Computed values

PBEsol on HSE06 geometries gives Sn on Hf's site next to Ti on Hf's site in monoclinic HfO2 (space group P21/c) (charge -1, spin 1/2, about C1 symmetry, nucleus: O with 1 Hf at 2.01 Å, 1 Sn at 2.02 Å and 1 Ti at 2.06 Å, 2.06 Å from the atom with the most spin) an isotropic ¹⁷O hyperfine constant A_iso of -3.84 MHz, a ¹⁷O dipolar hyperfine coupling T (A∥ = a_iso + 2T) of -0.25 MHz, a C_Q(¹⁷O) of -2.70 MHz and a spin-up minus spin-down electron count in the atom's Voronoi cell of 0.003 electrons. DD-PBE0 on HSE06 geometries gives a substitutional Nb impurity at the Al site in alpha-Al₂O₃ (space group R3̄c, no. 167) (charge +1, spin 1/2, about C1 symmetry, nucleus: O with 3 Al at 1.86 to 2.03 Å and 1 Nb at 2.09 Å, 2.09 Å from the atom with the most spin) an isotropic ¹⁷O hyperfine constant A_iso of -3.62 MHz, a ¹⁷O dipolar hyperfine coupling T (A∥ = a_iso + 2T) of -4.49 MHz, a C_Q(¹⁷O) of 2.77 MHz and a spin-up minus spin-down electron count in the atom's Voronoi cell of 0.037 electrons. PBEsol on HSE06 geometries gives a complex of a substitutional La impurity at the Zr site and a substitutional N impurity at the O site in ordered Hf₀.₅Zr₀.₅O₂ (space group Pc, no. 7) (polar orthorhombic phase, Hf and Zr in alternate (001) planes, charge +1, spin 1/2, on the O site with 2 Hf and 2 Zr at a mean 2.19 Å, about C1 symmetry, nucleus: O with 2 Hf at 2.15 to 2.36 Å and 2 Zr at 2.20 to 2.36 Å, 2.54 Å from the atom with the most spin) an isotropic ¹⁷O hyperfine constant A_iso of -15.1 MHz, a ¹⁷O dipolar hyperfine coupling T (A∥ = a_iso + 2T) of -8.34 MHz, a C_Q(¹⁷O) of -0.47 MHz and a spin-up minus spin-down electron count in the atom's Voronoi cell of 0.052 electrons. r²SCAN on HSE06 geometries gives a substitutional Te impurity at the O site in monoclinic ZrO₂ (charge -1, spin 1/2, on the O site with 3 Zr at a mean 2.09 Å, about C1 symmetry, nucleus: O with 4 Zr at 2.11 to 2.28 Å, 2.11 Å from the atom with the most spin) (remark: in a test radical the isotropic part was over 25% off the all-electron value) an isotropic ¹⁷O hyperfine constant A_iso of -2.26 MHz and a ¹⁷O dipolar hyperfine coupling T (A∥ = a_iso + 2T) of -6.02 MHz.